Calculated properties

| Formula | Case | Method | Remark | log10(k/s⁻¹) from the adsorbed state at 300 °C | log10(k/s⁻¹) from the adsorbed state at 400 °C |
|---|---|---|---|---|---|
| β-Si3N4(0001) slab with 6.0 NH2 and 6.0 NH surface sites per nm² | reaction N-SiH2(NEt2)* + N2H4 → N-SiH2(NHNH2)* + HNEt2 (co-reactant's ligand exchange; following N-H* + SiH2(NEt2)2 → N-SiH2(NEt2)* + HNEt2; the grafted Si is bonded to one NH of the surface), simulation box cross-sectional area: 1.50 nm2 | transition-state theory on rev-vdW-DF2//r2SCAN+rVV10 | r2SCAN+rVV10 missed its lab check on barriers | 1.3 | 2.9 |
| alpha-cristobalite SiO2 (101) surface, single silanol coverage 4.9 /nm² | reaction O-SiMe2(OMe)* + O3 → O-SiMe(OMe)(OOOMe)* (oxidant's insertion; following O-H* + SiMe2(OMe)2 → O-SiMe2(OMe)* + MeOH; the grafted Si is bonded to one O of the surface), slab model with a 1.63 nm² lateral cell | transition-state theory on r2SCAN+rVV10 | not checked against measurements; a lower path may exist; one determinant describes ozone poorly | 3.4 | 4.7 |